Calculated properties

compound & space group & system & theory & remark & result \\
\hline
MgIrRhAl & F-43m, No. 216 & (110)-oriented surface, 8.5 Å slab & optB88-vdW & doubtful & density of electronic states g(E) within roughly 0.2 eV on either side of the Fermi level 0.590 states/eV per atom \\
BaIrSnGe & P4/nmm & (100) surface, 8.4 Å film & DFT (PBEsol) & doubtful & density of electronic states g(E) within roughly 0.2 eV on either side of the Fermi level 0.410 states/eV per atom \\
Pt3Ag2 & P-3m1, No. 164 & (10-11)-oriented surface, 9.4 Å slab & hybrid DFT (HSE06) & - & density of electronic states g(E) within roughly 0.2 eV on either side of the Fermi level 0.544 states/eV per atom \\
RuPt & R-3m & (10-11) surface, 4.7 Å film & DFT (r2SCAN) & - & density of electronic states g(E) within roughly 0.2 eV on either side of the Fermi level 1.201 states/eV per atom \\
Cu3Sn & - & (001) film, about 10 Å thick, with Al for the outermost Sn & DFT (r2SCAN) & doubtful & density of electronic states g(E) within roughly 0.2 eV on either side of the Fermi level 0.321 states/eV per atom \\
NiS2 (nickel disulfide) & - & (100)-cut slab, thickness ≈ 9 Å, Te substituted for the outermost S & DFT (r2SCAN) & - & density of electronic states g(E) within roughly 0.2 eV on either side of the Fermi level 0.661 states/eV per atom \\
Ni3Cu & P4/mmm, No. 123 & (110)-oriented surface, 3.5 Å slab & mBEEF & - & density of electronic states g(E) within roughly 0.2 eV on either side of the Fermi level 1.092 states/eV per atom; spin polarization ratio near the Fermi energy -68.02 %; largest local magnetic moment (spin contribution) 0.800 μ_B \\
RhPt2Zn & R-3m & (11-20) surface, 9.6 Å film & vdW-DF-cx & - & density of electronic states g(E) within roughly 0.2 eV on either side of the Fermi level 1.315 states/eV per atom; spin polarization ratio near the Fermi energy -2.82 %; largest local magnetic moment (spin contribution) 0.378 μ_B \\
HfNiGe & P63mc, No. 186 & - & DFT (PBEsol) & - & density of electronic states g(E) within roughly 0.2 eV on either side of the Fermi level 0.247 states/eV per atom \\
Ti2C (dititanium carbide) & P-3m1, No. 164 & (11-20)-oriented surface, 9.1 Å slab & vdW-DF3-opt2 & - & density of electronic states g(E) within roughly 0.2 eV on either side of the Fermi level 1.013 states/eV per atom \\
MnFe4PtNi2 & Cm, No. 8 & (010)-oriented surface, 4.1 Å slab & hybrid DFT (HSE06) & - & density of electronic states g(E) within roughly 0.2 eV on either side of the Fermi level 0.192 states/eV per atom; spin polarization ratio near the Fermi energy -0.37 %; largest local magnetic moment (spin contribution) 4.312 μ_B \\
NbRhSb & F-43m, No. 216 & - & DFT (LDA) & - & density of electronic states g(E) within roughly 0.2 eV on either side of the Fermi level 1.452 states/eV per atom; avg. Fermi velocity v_F 2.004 10⁵ m/s; largest local magnetic moment (spin contribution) 0.000 μ_B \\
Ti3Mo2Pt & P4/mmm, No. 123 & (110)-oriented surface, 6.7 Å slab & DFT (r2SCAN) & - & density of electronic states g(E) within roughly 0.2 eV on either side of the Fermi level 1.167 states/eV per atom \\
VFeSb & P63/mmc, No. 194 & - & BEEF-vdW & - & density of electronic states g(E) within roughly 0.2 eV on either side of the Fermi level 1.342 states/eV per atom; spin polarization ratio near the Fermi energy 19.95 % \\
Sc3GeTe2 & C2/c & (010) surface, 6.0 Å film & DFT (r2SCAN) & - & density of electronic states g(E) within roughly 0.2 eV on either side of the Fermi level 0.535 states/eV per atom \\
HfIr2Zn & Fm-3m, No. 225 & (110)-oriented surface, 11.0 Å slab & vdW-DF3-opt2 & doubtful & density of electronic states g(E) within roughly 0.2 eV on either side of the Fermi level 0.483 states/eV per atom \\
Nb2VAu2 & I4/mmm, No. 139 & (001)-oriented surface, 22.8 Å slab & hybrid DFT (HSE06) & - & density of electronic states g(E) within roughly 0.2 eV on either side of the Fermi level 0.617 states/eV per atom \\
Ti5Ru6Al & Immm & (001) surface, 12.9 Å film & hybrid DFT (HSE06) & - & density of electronic states g(E) within roughly 0.2 eV on either side of the Fermi level 0.351 states/eV per atom \\
Hf2N (dihafnium nitride) & Pnnm, No. 58 & (010)-oriented surface, 13.6 Å slab & DFT (r2SCAN) & - & density of electronic states g(E) within roughly 0.2 eV on either side of the Fermi level 0.582 states/eV per atom \\
Pd6Sn2Si & P-62m, No. 189 & (10-10)-oriented surface, 6.0 Å slab & OFR2 & - & density of electronic states g(E) within roughly 0.2 eV on either side of the Fermi level 0.337 states/eV per atom \\
Sc4IrCo2 & R-3m, No. 166 & (10-11)-oriented surface, 11.2 Å slab & DFT (PBEsol) & - & density of electronic states g(E) within roughly 0.2 eV on either side of the Fermi level 0.776 states/eV per atom \\
UIrSi3 & I4mm, No. 107 & (100)-oriented surface, 6.2 Å slab & PBEsol+D3(BJ) & - & density of electronic states g(E) within roughly 0.2 eV on either side of the Fermi level 1.648 states/eV per atom; spin polarization ratio near the Fermi energy 63.71 %; largest local magnetic moment (spin contribution) 2.062 μ_B \\
ScMoO2 & R-3m, No. 166 & (10-10)-oriented surface, 8.7 Å slab & hybrid DFT (HSE06) & doubtful: the cells may differ in a second way, such as a distortion that only some of them made, so their differences needn't come from the stated change & density of electronic states g(E) within roughly 0.2 eV on either side of the Fermi level 0.231 states/eV per atom \\
TiNbSi & P-62m, No. 189 & (10-10)-oriented surface, 11.7 Å slab & r²SCAN+D3(BJ) & - & density of electronic states g(E) within roughly 0.2 eV on either side of the Fermi level 0.761 states/eV per atom \\